{"formula": "gaseous YMe", "case": "name: methylyttrium", "xc": "ωB97M-V without VV10//ωB97X-D3(BJ)", "permanent electric dipole moment [D]": 1.16}